Simulation summary

r2SCAN+rVV10 with spin–orbit coupling predicts that free-standing monolayer arsenene (buckled honeycomb) (remark: such values missed their lab check) has an E_VBM − E_vac of -5.54 eV.
PBEsol with a finer k-mesh on r2SCAN+rVV10 geometries predicts that a short-circuited Pd(001)/PbTiO3(001)/Pd(001) capacitor with a tetragonal P4mm film (16 cation planes thick, ending in TiO2 below and PbO above, fcc Pd strained to fit the film, abrupt single-domain model, polarized toward the top interface) (remark: the same calculation in HSE06 missed its lab check) has an electron barrier height for polarization directed away from the interface of 0.95 eV, an EC − EF at the interface that the polarisation points towards of 0.50 eV, a φBp at the interface where P points from the electrode into the film of 0.72 eV and a Schottky barrier for holes ΦBp (P toward the contact) of 1.18 eV.
r2SCAN+rVV10 gives the reaction O-H* + Hf(OMe)4 → O-Hf(OMe)3* + MeOH (first ligand exchange) on α-cristobalite SiO2(101) with 4.9 single silanols per nm² (1.63 nm² cell) (remark: this method missed its lab check on barriers) a surface reaction barrier from the adsorbed reactant, E_act of 0.00 eV, an ETS relative to separated reactants of -1.50 eV, an Eb,rev referenced to the adsorbed products of 0.58 eV and an overall barrier height, largest energy difference between any state and a later, higher one, counting desorption of 0.88 eV.
r2SCAN+rVV10 predicts that the reaction Si-C + H2 → Si-H + H-C of one molecule with one Si-C bond in a-SiBCN (8 at.% H, Si28B24N54C8H10 supercell) (lowest-lying among such bonds considered) (remark: this method missed its lab check on reaction energies; the glass is a bond-switching model; this glass's gap and easiest reactions may be those of defects; the attacked bond doesn't fully break) has a reaction energy relative to the gas-phase molecule and the pristine glass (negative = exothermic) of -2.02 eV.
r2SCAN+rVV10 gives the band of the wag of OH2 bonded to Hf (mixed with the rock of OH2 bonded to Hf; the higher in wavenumber of 2 such; 3 modes per cell) on hydroxylated (-111) facet of monoclinic HfO2 holding 2.3 H2O molecules per nm² alongside 2.3 terminal and 2.3 bridging OH groups per nm² (1.3 nm² surface cell) (remark: not checked against measurements) an infrared intensity I⊥ (per cell, field perpendicular to the surface plane) of 220 km/mol.
HSE06 on r2SCAN geometries predicts that an O atom (bonded to 3 In; 3.04 Å from the defect) at interstitial H (charge +1; as a hydroxyl; nearest metals In at 2.4 Å, Ga at 2.6 Å, In at 2.7 Å, In at 2.9 Å and Ga at 3.2 Å) in amorphous In-Ga oxide (In:Ga = 3:1) (remark: such values missed their lab check; a learned potential made the glass) has a nuclear quadrupole coupling constant C_Q of ¹⁷O of -4.21 MHz.
PBEsol ΔSCF on r2SCAN+rVV10 geometries gives an F atom (bonded to B, and to Al of the surface; one of 2 alike) of intact adsorbed BF3 on amorphous Al2O3 with a surface fluorine density of 7.2 nm⁻² (surface coverage 0.90 nm⁻²) (remark: its lab check passed, but had no case like this; one small patch, and a learned potential made the glass; the surface is metastable, as it has a lower form; a bond of the surface opens) a F 1s core-electron binding energy (CEBE) from the adsorbate-free substrate's vacuum level on a scale anchored to one measured line of 693.40 eV.
r2SCAN with HSE06 band edges predicts that the N_O defect in ZnO (remark: this method missed its lab check on levels) has an E_ZPL (hole capture, initial charge -1) of 1.57 eV, a Franck–Condon relaxation energy on hole trapping by the -1 charge state of 0.41 eV, a ⟨ħω⟩ (h⁺ capture, initial q = -1) of 46 meV, a lower limit on the Huang–Rhys factor for hole capture by a center of charge -1 of 9.0, a classical hole capture barrier (q = -1) of 0.81 eV and a free-to-bound emission linewidth at room temperature (hole capture in charge state -1) of 0.38 eV.
r2SCAN+rVV10 gives a 3-atom Ru cluster on bare Si0.5Ge0.5(100), with buckled dimers (p(2×2)) (lowest form found, including any reaction with the surface) (remark: this method missed its lab check; may include a change of the surface itself; an atom lies within the surface; it reacts with the surface, and a lower structure may well be missing) a binding energy per atom relative to isolated adatoms (positive = bound) of 1.30 eV, an E_f/atom, referenced to the bulk metal of 0.54 eV and an energy released per atom on forming the adsorbed cluster from free gas-phase atoms (positive if exothermic) of 6.13 eV.
HSE06 hybrid DFT predicts that an N vacancy near the pseudomorphic Al0.25Ga0.75N/GaN(0001) interface (1.6 Å into the GaN from interface 1 (Ga-face (0001) GaN against Al0.25Ga0.75N), site bonded to 4 Ga) (remark: one site in one model; this method missed its lab check) has a disproportionation energy U_eff for 2 D^q → D^(q+1) + D^(q−1), q = +2 of -0.09 eV, a disproportionation energy U_eff for 2 D^q → D^(q+1) + D^(q−1), q = +1 of 2.67 eV and a disproportionation energy U_eff for 2 D^q → D^(q+1) + D^(q−1), q = 0 of 0.07 eV.
transition-state theory on ωB97M-V//r2SCAN+rVV10 gives H2 adsorbed on a full inhibitor layer of acetic acid (bound by AcOH + NH2* → C2H3O2* + NH3; 4.3 per nm²) on a-Si3N4 with an areal density of 4.3 per nm² for NH2 and 4.3 per nm² for NH (surface cell area 1.16 nm²) (remark: r2SCAN+rVV10 missed its lab check on layers' densities and losses; one patch of a glass that a learned potential made; the slab has a lower form) an Arrhenius activation energy of molecular desorption at 250 °C of 0.02 eV, a log10(k_des/s⁻¹) for molecular desorption at 150 °C of 12.3, a log10(k_des/s⁻¹) for molecular desorption at 250 °C of 12.4, a log10(k_des/s⁻¹) for molecular desorption at 350 °C of 12.4 and a log10(k_des/s⁻¹) for molecular desorption at 450 °C of 12.4.
RPBE on rescaled r2SCAN geometries gives AlMo3 in Pm-3n, No. 223 (remark: not checked against measurements) a bulk ballistic G/A along [100] (T = 300 K) of 0.564 ×10¹⁵ S/m².